crystal; space group; case; method; remark; surface energy [J/m²]
Ca₄Hg₃Bi(114) surface; I4/mmm, tetragonal; -; r²SCAN; -; 0.63
cadmium hypophosphite(201) surface; C2/c, monoclinic; -; r2SCAN+rVV10; -; 0.26
ZnSiSb₂(001) surface; I4̄2d, tetragonal; -; r2SCAN+rVV10; may be polar; 0.87
Zr2Fe3Ge; P63/mmc; (10-13) surface; r²SCAN; -; 2.19
LiMg₃Ga₃(100) surface; Cmcm, orthorhombic; -; r²SCAN; -; 0.77
YCo₄B(112̄2) surface; P6/mmm, hexagonal; -; r²SCAN; -; 2.08
niobium digermanide(112̄0) surface; P6₂22, hexagonal; -; r²SCAN; -; 1.62
Ti2Mn4Al3; P-3m1; (11-20) surface; r²SCAN; -; 1.69
L12 MnPt3; Pm-3m; (111) surface; r²SCAN; -; 1.79
melilite-type Sr₂ZnGe₂OS₆(100) surface; -; -; r2SCAN+rVV10; -; 0.76
Co9Si4B2; I-42m; (001) surface; r²SCAN; -; 2.14
Ba2GeP2; P21/c; (001) surface; r²SCAN; -; 0.54
K₂MgS₂(010) surface; Ibam, orthorhombic; -; r²SCAN; -; 0.25
Dy₂AlGe(111) surface; Amm2, orthorhombic; -; r²SCAN; -; 1.19
Y₃GaN(110) surface; Pm3̄m, cubic; -; r²SCAN; -; 1.34
Lu3Sb2Se; P-3m1; (10-12) surface; r²SCAN; -; 0.58
dimorphite (As4S3); Pnma; (111) surface; r2SCAN+rVV10; -; 0.17
NiGaGe(111) surface; F4̄3m, cubic; non-spin-polarized; r²SCAN; -; 1.10
BiRe₂O₆(401) surface; C2/c, monoclinic; -; r²SCAN; -; 1.28
SrIn₂P₂(101̄1) surface; P6₃/mmc, hexagonal; -; r²SCAN; may be polar; 0.81
Sc₃AuO(010) surface; Imma, orthorhombic; -; r2SCAN+rVV10; -; 1.81
Ba₂La₂O₅(001) surface; Cmce, orthorhombic; -; r²SCAN; -; 0.79
Zr₂Fe₃Si(112̄1) surface; P6₃/mmc, hexagonal; -; r²SCAN; -; 2.42
Y₅GaTe₄(110) surface; I4/m, tetragonal; -; r2SCAN+rVV10; -; 0.75